Simulation summary

AlMe2(OiPr) adsorbed on bare C54-TiSi2(001), intact molecule, surface coverage 0.64 nm^-2 by r2SCAN+rVV10 (remark: the thin slab distorts; the surface is metastable, as it has a lower form; a bond of the surface opens) → largest adsorption-induced change in Al-C bond length 0.139 Å, largest adsorption-induced change in C-O bond length 0.034 Å